Simulation summary

crystal, case, theory, remark, ZPE-uncorrected reaction energy (electronic energies only) [eV], ΔG at 200 °C with each gas at 1 bar [eV], ΔG at 300 °C with each gas at 1 bar [eV], ΔG at 400 °C with each gas at 1 bar [eV]
the reaction Ir(hfac)(CO)2(g) + 5/2 O3(g) → Ir(s) + CF3CHO(g) + 3/2 CF2O(g) + 1/2 CO2(g) + 3 CO(g) + 5/2 O2(g), hfac: hexafluoroacetylacetonate, optB88-vdW//rev-vdW-DF2, "this method missed its lab check, putting depositions too far uphill", -5.45, -9.56, -10.36, -11.15
reaction Co(EtCp)2(g) + 5 CH3CH(CH3)OH(g) → Co(s) + 5 CH3C(CH3)O(g) + 7 C2H4(g), -, optB88-vdW//rev-vdW-DF2, "this method missed its lab check, putting depositions too far uphill", 5.17, -0.69, -1.76, -2.82
reaction TiCpCl3(g) + 7/4 Si2H6(g) → TiSi2(s) + CpH(g) + 3/2 SiCl2(g) + 19/4 H2(g), -, RPBE//rev-vdW-DF2, "this method missed its lab check, putting depositions too far uphill", 2.51, -0.21, -0.73, -1.25
reaction Ni(iPr-dad)2(g) + 15/2 AlI3(g) → NiAl(s) + 13/2 AlI(g) + 6 C2H2(g) + 4 HCN(g) + 16 HI(g), "iPr-dad: 1,4-diisopropyl-1,4-diazabutadiene", rev-vdW-DF2, "this method missed its lab check, putting depositions too far uphill", 46.38, 25.90, 22.31, 18.69